Computed values

| Compound | Case | Method | Remark | Result |
|---|---|---|---|---|
| atomic C on O-precovered Rh(211) (7.5 O/nm²) | simulation cell of 1.07 nm² in the surface plane | rev-vdW-DF2 | this method missed its lab check on clean surfaces; the layer rearranges into a higher form than its reference, and a lower one may exist | formation energy relative to CH₄(g) and H₂(g) 1.36 eV; E_ads − E_ads(clean surface), positive if weaker 0.43 eV |
| Ru(C₂H₄)(ads) on Ru(10-15) | - | RPBE//rev-vdW-DF2 | the same calculation in rev-vdW-DF2 missed its lab check | E_form (ref. Ru(s), CH₄(g), H₂(g)) 1.75 eV |
| Mo((CH3)3CN)2Cl adsorbed on Mo(110) | - | RPBE//rev-vdW-DF2 | the same calculation in rev-vdW-DF2 missed its lab check; some starts fell apart, so it may be short-lived | formation energy referenced to solid Mo and gas-phase CH₄, NH₃, HCl and H₂ 6.03 eV |
| Al(CH2CHCH2)I adsorbed on Al/Co-terminated CoAl(110) | - | RPBE//rev-vdW-DF2 | the same calculation in rev-vdW-DF2 missed its lab check | formation energy taking Al(s), CH₄(g), HI(g) and H₂(g) as the reference states 1.25 eV |
| adsorbed Ti(CH₃)Cl on Al-terminated Al₃Ti(110) | - | rev-vdW-DF2 | this method missed its lab check | formation energy taking Ti(s), CH₄(g), HCl(g) and H₂(g) as the reference states -1.58 eV |
| CH3C(C)CH2 adsorbed on Si-terminated TaSi2(10-12) | - | RPBE//rev-vdW-DF2 | the same calculation in rev-vdW-DF2 missed its lab check; the surface itself rearranges | formation energy relative to CH₄(g) and H₂(g) 4.49 eV |
| CH2N adsorbed on Al-terminated Al3Ta(110) | - | RPBE//rev-vdW-DF2 | the same calculation in rev-vdW-DF2 missed its lab check | E_f [CH₄(g)/NH₃(g)/H₂(g) reference] 1.79 eV |
| CH₃NH* on TiSi₂(131) (C54 phase, Si/Ti termination, cell with a < b < c) | - | rev-vdW-DF2 | this method missed its lab check | E_f [CH₄(g)/NH₃(g)/H₂(g) reference] -0.25 eV |